Computed values

Nb_6 cluster on the clean α-Al₂O₃(0001) surface, minimum-energy piled-up or vertical arrangement by r²SCAN+rVV10 => shortest Nb-Nb distance in the cluster 2.38 Å, distance to the nearest surface O atom 2.17 Å, net spin magnetisation of the cluster by Hirshfeld partitioning 1.8 Bohr magnetons, cluster–support adhesion energy, E_adh (gas-phase cluster fixed in the adsorbed geometry as reference, positive for binding) 7.71 eV